| Crystal | Symmetry | Case | Theory | Remark | Result |
|---|---|---|---|---|---|
| CaCdZn | Ima2 | biaxial ε∥ = -3%, (001) plane | DFT-PBE | doubtful | strain energy Es 14.35 meV per atom |
| TaNbAs₂ | Imm2 | biaxial ε∥ = -0.5%, (001) plane | DFT (r2SCAN) | - | strain energy Es 0.921 meV per atom; average in-plane stress (tensile positive) -1.675 GPa |
| TiWO₅ | Amm2 | biaxial ε∥ = +1.2%, (001) plane | DFT-PBEsol | - | strain energy Es 5.775 meV per atom; average in-plane stress (tensile positive) 6.157 GPa |
| NaFeN | P6₃mc | biaxial ε∥ = -0.5%, (10-10) plane | DFT-PBEsol | - | strain energy Es 0.379 meV per atom; average in-plane stress (tensile positive) -0.995 GPa |
| Cs2HF | R-3m | +1.2% uniaxial strain along [0001] | DFT-PBE | - | strain energy Es 0.205 meV per atom; axial stress under uniaxial loading (tensile positive) 0.220 GPa |
| cubic AlLaO₃ | Pm-3m | +2% uniaxial strain parallel to [110] | DFT (LDA) | - | strain energy Es 4.514 meV per atom; axial stress under uniaxial loading (tensile positive) 7.154 GPa; direction-averaged hole mass mh (harmonic mean) 0.866 m_e |
| Ta₂Mo₂Co₁₁Ni | Amm2 | biaxial ε∥ = -2.25%, (001) plane | MACE-MPA-0 (machine-learned potential) | - | strain energy Es 16.42 meV per atom; average in-plane stress (tensile positive) -10.08 GPa |
| In₄Ga₂P₃As₃ | Cm | -0.75% uniaxial strain parallel to [001] | DFT-PBEsol | - | strain energy Es 0.424 meV per atom; axial stress under uniaxial loading (tensile positive) -0.697 GPa |
| BiIr₂NbS₈ | Pmn2₁ | biaxial ε∥ = +1%, (001) plane | r2SCAN+D3(BJ) | - | strain energy Es 2.579 meV per atom; average in-plane stress (tensile positive) 1.993 GPa |
| ZnCd₃Te₄ | P-43m | [110] axis strained by -3.6%, remaining dimensions unchanged | DFT (LDA) | - | strain energy Es 10.67 meV per atom; axial stress under uniaxial loading (tensile positive) -2.876 GPa |
| Sc3TaO7 | C2221 | +1.6% biaxial strain in the (010) plane | MACE-MPA-0+D3(BJ) (machine-learned potential) | - | strain energy Es 6.427 meV per atom; average in-plane stress (tensile positive) 5.350 GPa |
| In2PBr | - | sheet, +1.2% biaxial strain in its plane | PET-MAD-S 1.6+D3(BJ) (machine-learned potential) | - | strain energy Es 2.337 meV per atom; mean in-plane 2D stress (positive = tensile) 1.157 N/m |
| W4S5Se3 | Pm | +1% biaxial strain in the (001) plane | PET-OMat-S+D3(BJ) (machine-learned potential) | - | strain energy Es 2.823 meV per atom; average in-plane stress (tensile positive) 2.406 GPa |
| IrCoNi₂Si₄ | Pm | biaxial ε∥ = +1.2%, (001) plane | GFN1-xTB (tight binding) | doubtful: it relaxed to a cell whose proportions differ from the given one's by over 8% | strain energy Es 2.586 meV per atom; average in-plane stress (tensile positive) 2.167 GPa |
| SnSi5C6 | R3 | -2.25% uniaxial strain along [1-100], other dimensions held | DFT-PBE | - | strain energy Es 8.314 meV per atom; axial stress under uniaxial loading (tensile positive) -10.36 GPa |
| sinoite (disilicon dinitride oxide) | - | [010] axis strained by +3%, remaining dimensions unchanged | DFT-PBE | - | strain energy Es 8.313 meV per atom; axial stress under uniaxial loading (tensile positive) 7.687 GPa |
| GdInN2 | R-3m | +3% biaxial strain in the (0001) plane, other dimensions held | PET-OMat-S (machine-learned potential) | - | strain energy Es 27.16 meV per atom; average in-plane stress (tensile positive) 9.621 GPa |
| Ni2GeSi | Pmn21 | +1% biaxial strain in the (001) plane | DFT-PBEsol | doubtful | strain energy Es 1.976 meV per atom |
| In5GaP6 | P3m1 | +1.5% uniaxial strain along [0001], other dimensions held | GFN1-xTB (tight binding) | - | strain energy Es 2.096 meV per atom; axial stress under uniaxial loading (tensile positive) 1.752 GPa |
| rocksalt aluminum nitride | - | biaxial ε∥ = -2%, (111) plane | DFT-PBEsol | - | strain energy Es 15.93 meV per atom; average in-plane stress (tensile positive) -15.83 GPa |
| Bi₂RuFeO₆ | R3 | biaxial ε∥ = -2.4%, (0001) plane | MACE-MPA-0 (machine-learned potential) | - | strain energy Es 9.508 meV per atom; average in-plane stress (tensile positive) -4.955 GPa |
| ZnHgI₄ | P-4m2 | biaxial ε∥ = -1.2%, (001) plane | PBE+D3(BJ) | - | strain energy Es 0.930 meV per atom; average in-plane stress (tensile positive) -0.337 GPa |
| γ-TaNO | - | biaxial ε∥ = +0.8%, (001) plane | DFT (r2SCAN) | - | strain energy Es 2.459 meV per atom; average in-plane stress (tensile positive) 3.911 GPa |
| Nb₂AsP | Pc | biaxial ε∥ = +1.5%, (001) plane | MACE-MPA-0 (machine-learned potential) | - | strain energy Es 7.922 meV per atom; average in-plane stress (tensile positive) 4.971 GPa |